With r2SCAN+rVV10, we obtain for the reaction Si-H* + SiMe3(NMe2) → Si-SiMe3* + HNMe2 (SiMe3(NMe2) = (dimethylamino)trimethylsilane) on SiO2(101) (α-cristobalite, 4.9 Si-H/nm²) (lateral cell area: 1.63 nm²) a partial charge of the reacting H atom at the transition state from Bader analysis of 0.43 e and a partial charge of the reacting N atom at the transition state from Bader analysis of -1.30 e.
With r2SCAN+rVV10, we obtain for the reaction CH3* + H* → CH4(g) (recombinative desorption) at two neighbouring atoms of a step's edge (Si-CH3 and Si-H) on stepped (000-1) surface of 4H-SiC (bilayer step height), all other surface sites capped by H (2.62 nm² slab cell) a QTAIM (Bader) charge of the reacting H atom at the transition state of 0.12 e and a QTAIM (Bader) charge of the reacting C atom at the transition state of -0.41 e.
With r2SCAN+rVV10, we obtain for the reaction [C4H10O3P]H* + MoCl5 → [C4H10O3P]MoCl4* + HCl at a full inhibitor layer of butylphosphonic acid (bound by BuPO3H2 + OH* → PC4H10O3* + H2O; 3.3 per nm²) on a-HfO2 (6.7 OH/nm²) (lateral cell area: 1.19 nm²) (remark: an unconfirmed saddle; one patch of a glass that a learned potential made) a partial charge of the reacting H atom at the transition state from Bader analysis of 0.52 e, a partial charge of the reacting O atom at the transition state from Bader analysis of -1.38 e, a partial charge of the reacting Mo atom at the transition state from Bader analysis of 2.17 e and a partial charge of the reacting Cl atom at the transition state from Bader analysis of -0.48 e.
Calculations on the reaction [C6H5N]H* + SiH2(NEt2)2 → [C6H5N]SiH2(NEt2)* + HNEt2 (SiH2(NEt2)2 = bis(diethylamino)silane) at a full inhibitor layer of aniline (bound by aniline → C6H6N* + ½ H2; 2.6 per nm²) on bare Mo(110) (1.54 nm² cell) with r2SCAN+rVV10 (remark: an unconfirmed saddle) yield a partial charge of the reacting H atom at the transition state from Bader analysis of 0.46 e and a partial charge of the reacting Si atom at the transition state from Bader analysis of 2.94 e.